Calculated properties

Q: What does HSE06 ΔSCF on r2SCAN+rVV10 geometries give for an N atom (in C2H9N2Si; bonded to 2 C and Si; accepting an H bond from O) of the adsorbed product of the step O-SiH(NMe2)2* + NH3 → O-SiH(NH2)(NMe2)* + HNMe2 (earlier: SiH(NMe2)3 binds at O-H and loses NMe2 as HNMe2) on α-cristobalite SiO2 (101) with silanol number αOH = 4.9 nm⁻² (single silanols) (adsorbate coverage of 0.61 per nm²) (remark: not checked against measurements; the product may have lower forms)?
A: The ΔEB(N 1s) relative to gas-phase 3DMAS (N bound to 2 C and Si) is 0.64 eV.

Q: What does r2SCAN ΔSCF on HSE06 geometries give for an N atom (bonded to 1 H at 1.01 Å, 1 Al at 1.90 Å and 2 Ga at 1.95 Å; bonded to the added H; 1.5 Å into the Al0.25Ga0.75N from the interface at the metal face (0001) of Al0.25Ga0.75N) at interstitial H (charge +1; 1.4 Å into the Al0.25Ga0.75N from the interface at the metal face (0001) of Al0.25Ga0.75N) in a stack of slab of Al0.25Ga0.75N with Si3N4-covered polar faces (remark: atoms' shifts narrowly missed their lab check; one small model of the interface)?
A: The N 1s BE shift vs. the same atom without the defect is 1.38 eV.

Q: What does r2SCAN ΔSCF on r2SCAN+rVV10 geometries give for an N atom (in C9H24HfN3; bonded to 2 C and Hf) of reacted Hf(NEtMe)4 (split into C9H24HfN3 (on Al and N) and C3H8N (on Al)) on bare (10-10) face of AlN (adsorbate coverage of 0.59 per nm²) (remark: not checked against measurements; other products may be lower)?
A: The N 1s core-electron binding energy (CEBE) relative to that of N with 2 C and one Hf as bonded neighbors in the free TEMAH molecule is 0.14 eV, the N 1s binding energy shift excluding final-state screening, with respect to N bonded to 2 C and Hf in gas-phase TEMAHf is 1.12 eV and the relaxation contribution to the N 1s chemical shift, referenced to N bonded to 2 C and one Hf in the free Hf(NEtMe)4 molecule is -0.98 eV.

Task: estimate the RPBE ΔSCF on r2SCAN+rVV10 geometries result for an N atom (bonded to 2 C and Ta; N-C 1.45 to 1.47 Å, N-Ta 2.06 Å) of intact adsorbed Ta(NMe2)5 on bare Ir(111) slab (adsorbate coverage of 0.98 per nm²) (remark: not checked against measurements; partly dissociated, with a bond stretched by over 18%).
Answer: core-level N 1s binding-energy shift (relative to N bonded to 2 C and Ta in gaseous Ta(NMe2)5, a mean over 5 such atoms, after adding the adsorbate-free surface's work function) 0.28 eV